Computed values

Within DFT-HSE06, Zr3WSe8 (R-3m) is found to have a theoretical energy gap of 0.0 eV.

Within DFT-r2SCAN, Pd2In3 (P-3m1) (+1.2% equibiaxial strain in (0001)) is found to have a mean density of states in a window of roughly ±0.2 eV centred on E_F of 0.281 states/eV per atom and an average in-plane stress (σ_xx + σ_yy)/2 (tensile > 0) of 2.118 GPa.